Ba2Sn3S8 [No. 12], Se atom occupying a S lattice site (site 2 of 3), 1 in every 16 substituted
functional: HSE06
calculated widest gap near the Fermi level: 1.779 eV
calculated gap between filled and empty levels: 1.779 eV

magnesium aluminium oxide (MgAl2O4) [No. 63], Ni atom occupying an Al lattice site, 1 in every 20 substituted
functional: LDA
remark: doubtful
calculated widest gap near the Fermi level: 3.058 eV

Ra2LaOsO6 [No. 225]
functional: HISS
remark: not the ground state
calculated widest gap near the Fermi level: 2.823 eV
calculated gap between filled and empty levels: 2.823 eV
largest spin moment on one atom: 1.797 μB

NaInTiF6 [No. 149], neutral F vacancy, supercell of 27 atoms
functional: HSE06
remark: doubtful
calculated widest gap near the Fermi level: 2.359 eV